Simulation summary

GeSi<sub>2</sub>N<sub>4</sub> (Pm), neutral Si-site vacancy (site 4 of 4), 28-atom cell, from the pure elements by PBE+D3(BJ) (remark: doubtful: it includes the strain energy of another functional's geometry) → energy of formation 11.71 eV